PBE0-D3(BJ)//ωB97X-D3(BJ) gives the gas-phase dissociative electron attachment e⁻ + Co(CO)(NO) → Co(CO) + NO⁻ (remark: not checked against measurements) a thermochemical threshold energy at 0 K of 1.97 eV.
PBE0-D3(BJ)//ωB97X-D3(BJ) predicts that the reaction La(SH)2(g) + e⁻ → La(SH)(g) + SH⁺(g) + 2e⁻ (remark: not checked against measurements) has a thermochemical threshold energy at 0 K of 14.15 eV.
PBE0-D3(BJ)//ωB97X-D3(BJ) gives the gas-phase dissociative ionization e⁻ + GaHMe → GaH⁺ + CH3 + 2 e⁻ (remark: not checked against measurements) a thermochemical threshold energy at 0 K of 9.88 eV.
ωB97M-V//ωB97X-D3(BJ) predicts that the gas-phase dissociative ionization e⁻ + MoCp2(OH)2 → MoCp(OH)2 + Cp⁺ + 2 e⁻ (remark: not checked against measurements; a ground state's spin is unsure) has a thermochemical threshold energy at 0 K of 10.64 eV.